r2SCAN gives Ba3In2O3Se3 (space group Imm2, No. 44) a volume of 25.5 Å³ per atom.